## rhombohedral In₃MgEu₄ [R3̄m, no. 166], cell parameters taken from Ca₄MgIn₃
PET-OMat-S (machine-learned potential) results
arithmetic mean of the Voigt and Reuss shear moduli: 17.18 GPa
VRH-averaged elastic modulus E: 45.10 GPa
C11: 80.24 GPa
C12: 25.82 GPa
C13: 14.06 GPa
C33: 92.71 GPa

## C14 Co₃Mo₂Si
HSE results
calculated band gap: 0.00 eV

## triclinic C₁₂H₁₂Br₄CuN₂ [P1̄, no. 2], external pressure of 4 GPa
DFT-LDA results
DOS near EF (about ±0.4 eV): 0.080 states/eV per atom

## tetragonal Al₈W [I4/mmm, no. 139], under biaxial strain of +2% in the (001) plane, other dimensions fixed
PET-OMat-S (machine-learned potential) results
total energy per atom referenced to zero strain: 7.723 meV per atom
mean biaxial stress (tension positive): 3.660 GPa